First-principles data

We ran r2SCAN meta-GGA on LiYSn (Pnma) and found that its ΔEf is -0.77 eV per atom. When rhombohedral Cl4FeZn (#166) is calculated with r2SCAN+U+rVV10, the ΔEf is -1.27 eV per atom. When orthorhombic AgAs4CuK (#22) is calculated with r2SCAN meta-GGA, the ΔEf is -0.17 eV per atom. We ran r2SCAN meta-GGA on BaPt5Si3 (Cmcm) (no spin) and found that its ΔEf is -0.88 eV per atom. When rhombohedral Cl3EuLi (#161) is calculated with r2SCAN+rVV10, the ΔEf is -2.49 eV per atom. When orthorhombic Pt4Rh4Sb (#65) is calculated with r2SCAN meta-GGA, the ΔEf is -0.10 eV per atom. When LiDyS2 (R-3m) is calculated with vdW-DF3-opt2, the ΔEf is -1.94 eV per atom. When LiThNSe (R-3m) is calculated with r2SCANh, the ΔEf is -1.95 eV per atom.